1. gallium arsenide, zirconium substituting for gallium, most stable configuration of each charge state: HSE06 ε(+1/0) − Ev 1.03 eV, dε(+1/0)/dP, referenced to the VBM -4 meV/GPa, pressure coefficient of EC − ε(+1/0) 121 meV/GPa
2. silicon, substitutional platinum atom paired with a substitutional zinc atom, charge -1, spin 1/2, about Cs symmetry, nucleus: Zn with 3 Si at 2.35 to 2.37 Å and 1 Pt at 2.54 Å, part of the defect, 2.54 Å from the atom with the most spin: DD-PBE0 on HSE06 geometries (remark: sensitive to the k-mesh) CQ(⁶⁷Zn) 37.1 MHz, N↑ − N↓ in the atom's Voronoi cell 0.024 electrons
3. hydroxylated rutile-SnO₂(110) carrying 4.7 terminal OH nm⁻² and 4.7 bridging OH nm⁻², reaction O-GaEt2* + H2O → O-GaEt(OH)* + C2H6 (co-reactant's ligand exchange; following O-H* + GaEt3 → O-GaEt2* + C2H6; the grafted Ga is bonded to one O and one OH of the surface), in-plane supercell area 1.29 nm²: transition-state theory on HSE06-D3(BJ)//r2SCAN+rVV10 (remark: r2SCAN+rVV10 missed its lab check on barriers; sensitive to the slab's thickness) log10 k_ads→TS (k in s⁻¹) at 300 °C 2.0, log10 k_ads→TS (k in s⁻¹) at 400 °C 3.5
4. clean Ru(0001), N atom (bonded to C and Ta, and to Ru of the surface) of intact adsorbed Ta(NtBu)(NEt2)3, adsorbate coverage of 0.63 per nm²: r2SCAN+rVV10 r(N-C) 1.48 Å, r(N-Ta) 1.93 Å, interatomic distance of the N-Ru bond (adsorbate to substrate) 2.11 Å, vertical distance above the highest heavy atom of the adsorbate-free surface 2.2 Å
5. α-cristobalite SiO2(101) with 4.9 NH2 per nm², reaction N-H* + BCl3 → N-BCl2* + HCl (first ligand exchange), 1.63 nm² cell: HSE06-D3(BJ)//r2SCAN+rVV10 with a ωB97M-V cluster correction (remark: not checked against measurements; the surface is metastable, as it has a lower form) reactant Ead (negative for exothermic adsorption) -1.67 eV, reaction energy with reactants and products at infinite separation -0.69 eV, pre-desorption reaction energy E_rxn (vs. separated reactants) -1.11 eV, E_des of the gas-phase product 0.42 eV
6. HfZrO4 in Pc, Sc on Hf's site next to interstitial H, net spin 1 μB at charge +1 and 0 μB at charge 0, in a metastable form at charge +1: HISS (remark: the host itself traps this carrier about as well; this method missed its lab check) ε(+1/0) − Ev 1.03 eV, Ec − ε(+1/0) 5.47 eV
7. α-aluminum oxide in #167, molybdenum interstitial defect, net spin moment: 1 μB for charge +1, 0 μB for charge 0: HSE06 (remark: such barriers missed their lab check, and real ones can be far lower) electron capture barrier Eb (classical, CCD, initial charge state q = +1) 0.24 eV, Marcus barrier for conduction-band electron capture by the +1 charge state 0.23 eV
8. hydroxylated wurtzite ZnO(0001) (5.6 bridging OH/nm²), Cl atom (bonded to Al, and to Zn of the surface; Cl-Al 2.46 Å, Cl-surface Zn 2.63 Å) of intact adsorbed AlCl3, adsorbate coverage of 0.92 per nm²: HSE06 ΔSCF on r2SCAN+rVV10 geometries (remark: its lab check passed, but had no case like this; the slab has an unscreened polarization field; partly dissociated, with a bond stretched by over 18%; the slab's own field lowers the top's lines by roughly 0.2 eV against the substrate's; at best metastable, as a reacted form is lower; a bond of the surface opens) BE(Cl 2p3/2) relative to E_vac of the surface prior to adsorption (single-line experimental calibration) 201.30 eV
9. wurtzite GaN in P63mc, P on N's site next to P on N's site, charge +1, spin 1/2, about Cs symmetry, nucleus: Ga with 3 N at 1.92 to 1.93 Å and 1 P at 2.23 Å, 2.23 Å from the atom with the most spin, mean of 2 alike: HSE06 (remark: this charge is never the stable one) CQ(⁶⁹Ga) 10.3 MHz, ηQ 0.14, N↑ − N↓ in the atom's Voronoi cell 0.000 electrons, atomic s spin population ρs (PAW sphere) -0.002 electrons, local p-channel spin population (PAW-sphere projection) -0.004 electrons, d-orbital spin population in the atom's PAW sphere 0.003 electrons
10. the reaction CH3CH(CH3)OH* → CH3CH(CH2)OH* + H* on Mo(110) precovered with 10.7 F per nm², 1.12 nm² cell: r2SCAN+rVV10//rev-vdW-DF2 (remark: the same calculation in rev-vdW-DF2 missed its lab check on clean surfaces' barriers; the layer has a lower arrangement that the search missed; the layer rearranges into a higher form than its reference, and a lower one may exist; any barrier to entering the layer is left out) transition-state energy relative to the gas-phase reactant -0.33 eV
11. aluminum nitride, germanium substituting for aluminum paired with scandium substituting for aluminum, charge 0, spin 1/2, about C1 symmetry, nucleus: N with 2 Al at 1.84 to 1.86 Å, 1 Ge at 1.89 Å and 1 Sc at 2.08 Å, 1.89 Å from the atom with the most spin: DD-PBE0 on HSE06 geometries (remark: this charge is never the stable one) isotropic hyperfine parameter A_iso of ¹⁴N 35.7 MHz, ¹⁴N dipolar HFCC A_dip (A∥ = A_iso + 2A_dip) 5.16 MHz, N↑ − N↓ in the atom's Voronoi cell 0.108 electrons
12. cubic Al1 Ir1 in #221, vacancy-assisted niobium migration, substitutional on the Al site, paired with V_Al: r2SCAN QB(Nb, TS) from Bader charge analysis 1.57 e, m_Nb at the TS 0 μ_B, relaxation volume at the saddle point 7.9 Å³, shortest Nb-Ir interatomic distance at the saddle point 2.30 Å
13. lone Sb ad-atom directly on RuAl(110), with no layer in between: transition-state theory on r2SCAN+rVV10 with rev-vdW-DF2's prefactor (remark: this method missed its lab check on barriers; the program warned about an electronic state; the slab's magnetism may be an artefact) surface-diffusion hop rate per path, lowest-barrier direction, 25 °C 1.1 s⁻¹, surface-diffusion hop rate per path, lowest-barrier direction, 100 °C 320 s⁻¹, surface-diffusion hop rate per path, lowest-barrier direction, 250 °C 210000 s⁻¹, surface-diffusion hop rate per path, lowest-barrier direction, 400 °C 7.7e+06 s⁻¹
14. amorphous In-Ga-Zn-O (In:Ga:Zn = 3:2:1), O atom (bonded to 2 In and 1 Ga; 3.84 Å from the defect) at interstitial H (charge -1; as H on metal; nearest metals In at 1.8 Å, In at 1.9 Å, Zn at 3.0 Å, In at 3.2 Å and Ga at 3.2 Å): r2SCAN (remark: not checked against measurements; a learned potential made the glass; usually not the lowest form at this charge; includes a lasting rearrangement of the glass; without the cell's charged background, about 0.2 eV higher per unit of positive charge; with the core hole its sign may differ) initial-state chemical shift of the O 1s binding energy from its mean in the defect-free film 0.04 eV, O 1s binding energy shift in the initial-state approximation, relative to the same atom without the defect 0.12 eV
15. near-interfacial Ga_i defect in an a-Al₂O₃/a-InGaZn₄O₇ stack, 4.6 Å from interface 2 in a-Al₂O₃, bonded to 4 O for q = +3 and to 1 O for q = +1: TASK (remark: one site in one model; one charge is only metastable; includes a wider rearrangement of the stack; the defect moves or rebonds away from this site; not converged with the cell's size; its depth differs with its charge; the same calculation in HSE06 missed its lab check) ε(+3/+2) − E_VBM, a-InGaZn₄O₇ 4.24 eV, ε(+3/+1) − E_VBM, a-InGaZn₄O₇ 3.18 eV
16. bare rutile GeO2(110), ordered monolayer of the sulfonic acid C6H6O3S (R-SO3H → RSO3* + H*, R = phenyl, H* on a surface anion): optB88-vdW on rev-vdW-DF2 geometries (remark: not checked against measurements; sensitive to the slab's thickness; a small difference, which magnifies errors; at one density or more, not every molecule is bonded to the surface; at one density or more, protons moved, so the layer isn't quite the equation's product) reaction energy ΔEr per molecule inserted into the monolayer (from 3.74 to 4.20 molecules/nm², negative if downhill) 0.1 eV
17. I41/amd TiO₂ (anatase) as a freestanding (101) slab 6 cation layers thick, 2×1 lateral cell (39 Å²), no adsorbates, 1 substitutional Y at Ti sites and 1 H_i, dopants in cation layer 1 from the surface: LDA on r2SCAN+rVV10 geometries (remark: the same calculation in r2SCAN+rVV10 missed its lab check) energy change on moving Y from the middle of the film to this layer (negative if favorable) -0.708 eV per Y
18. Ge–Ge bond scission by NH₂O⁻ in water for the germanium model cluster Ge(GeH₃)₂(OH)–GeH₃, extra explicit waters: 3, etchant: 1 M, mechanism: associative: PBE0-D3(BJ)/SMD//B3LYP-D4 (remark: this method missed its lab check; ωB97M-V's barriers for Ge and SiGe are far above those from measured etch rates) largest free energy barrier at 25 °C measured from the reactants or any preceding minimum 82.2 kJ mol⁻¹, log10(k_Eyring/s⁻¹) per bond at 25 °C with 1 mol/L etchant -1.6
19. fluorinated monoclinic HfO2(001), with 7.6 bridging F per nm², surface O atom (bonded to 2 Hf, and to Mo of the adsorbate; 0.1 Å above the adsorbate-free surface's top heavy atom) beside reacted MoF6 (split into F5Mo (on Hf and O) and F (on Hf)), coverage 0.95 per nm²: r2SCAN ΔSCF on r2SCAN+rVV10 geometries (remark: its lab check passed, but had no case like this; one of several forms of this termination; the surface is metastable, as it has a lower form; other products may be lower) BE(O 1s) relative to E_vac of the surface prior to adsorption (single-line experimental calibration) 537.92 eV, ΔBE(O 1s) vs. the substrate peak 1.48 eV, initial-state contribution to the substrate-referenced oxygen 1s binding-energy shift 1.49 eV, O 1s final-state shift vs. the substrate line -0.01 eV
20. Si–O bond-breaking reaction in the etching of SiO₂ by aqueous HF₂⁻ with NH₄⁺, modeled by the Si(OSiH₃)(OH)₂-OH cluster, with 3 extra water molecules treated explicitly, 1 mol L⁻¹ preassembled etchant, via an associative pathway: LC-ωPBE-D3(BJ)/SMD//B3LYP-D4 (remark: this method missed its lab check; the change with temperature is unreliable) log10 k (Eyring, per bond, k in s⁻¹, 80 °C, 1 M preassociated etchant) 4.1
21. amorphous InGaO_x (In/Ga = 1/5), Ga atom (bonded to 4 O; 3.68 Å from the defect) at an O vacancy holding two H (charge 0; as two H on metals; the missing O was bonded to 3 Ga; nearest metals Ga at 1.9 Å, Ga at 1.9 Å, Ga at 2.1 Å, Ga at 3.1 Å and Ga at 3.6 Å): r2SCAN (remark: such values missed their lab check; a learned potential made the glass) ⁷¹Ga quadrupole coupling constant (C_Q) 28.3 MHz, asymmetry parameter η of the electric field gradient tensor 0.87
22. amorphous In-Ga-Zn-O (In:Ga:Zn = 10:1:1), O atom (bonded to 3 In and 1 Zn; 2.80 Å from the defect) at an O vacancy (charge 0; the missing O was bonded to 4 In; nearest metals In at 1.5 Å, In at 1.9 Å, In at 2.4 Å, In at 2.6 Å and In at 3.7 Å): LAK on r2SCAN geometries (remark: such values missed their lab check; a learned potential made the glass; includes a lasting rearrangement of the glass; the sign means little, as η is near 1) ¹⁷O quadrupolar coupling constant C_Q 2.15 MHz
23. Ge(100)-(2×1) passivated with one H per dimer atom, in which 1.6 H/nm² have been swapped for F, removal of one surface atom as GeF2(g), 1.28 nm² slab cell: rev-vdW-DF2//r2SCAN+rVV10 (remark: not checked against measurements; an upper bound) E_removal (easiest site found, any ligands from the surface) 3.29 eV
24. bixbyite indium(III) oxide, cobalt substituting for indium, In site type: 6 × O at mean 2.18 Å, spin polarization 1 μB at q = +1 and 2 μB at q = 0, metastable minimum used for q = 0: HISS (remark: a lower electronic state was found; such values missed their lab check) 0 K emission peak width (FWHM) for capture of a CBM electron by the +1 charge state 0.51 eV